First-principles data

c-Si, Te–Zn complex (TeSi–ZnSi), charge +1, spin 1/2, about Cs symmetry, nucleus: Si with 4 Si at 2.35 to 2.36 Å, 3.78 Å from the atom with the most spin, mean of 2 alike | r2SCAN on HSE06 geometries (remark: probably depends on the cell's size; the isotropic part lacks core polarization) | isotropic ²⁹Si hyperfine parameter A_iso -4.51 MHz | silicon-29 dipolar hyperfine coupling constant (A∥ − A_iso)/2 -2.12 MHz
3C-SiC (F-43m), Fe on Si's site, 3C polytype, charge +1, spin 1/2, about D2d symmetry, nucleus: Si with 4 C at 1.88 to 1.92 Å, 3.09 Å from the atom with the most spin, mean of 4 alike | HSE06 (remark: the ground state is unsure; may be spin-contaminated; the isotropic part lacks core polarization) | isotropic ²⁹Si hyperfine parameter A_iso -28.2 MHz | silicon-29 dipolar hyperfine coupling constant (A∥ − A_iso)/2 -2.15 MHz